Within DFT-LDA, a neutral Sb monovacancy (VSb) (site 3 of 5) in Ga6AsSb5 (No. 156) (36-site supercell, all Δμ = 0 relative to the elemental phases) (remark: doubtful) is found to have a ΔEf of 2.56 eV.
Within PBE+D3(BJ), neutral S on the Mo site (SMo) (next to 3 S and 3 Se) in Mo2S2SeTe (No. 156) (24-site supercell, all Δμ = 0 relative to the elemental phases) is found to have a ΔEf of 5.32 eV.
Within RPBE, a neutral O monovacancy (VO) in alpha-cristobalite silica (supercell of 24 atoms, under silicon-rich conditions) (remark: doubtful: it includes the strain energy of another functional's geometry) is found to have a ΔEf of 0.80 eV.
Neutral P on the Ti site (PTi) in a sheet of TiPBr (36-site supercell, all Δμ = 0 relative to the elemental phases) was studied in DFT (PBEsol), where its ΔEf equals 1.97 eV.